First-principles data

* B3Al2P4As (space group R3m, no. 160): r2SCAN+D4 enthalpy of formation -0.24 eV per atom
* AgHg2InSe4 (space group I-42m): HSE enthalpy of formation -0.43 eV per atom
* TiPdAl (space group P63/mmc, no. 194): HSE enthalpy of formation -0.77 eV per atom
* InScGaAl2N5 (space group Cm): r2SCAN+D3(BJ)-ATM+SOC (remark: doubtful: it includes the strain energy of another functional's geometry) enthalpy of formation -1.14 eV per atom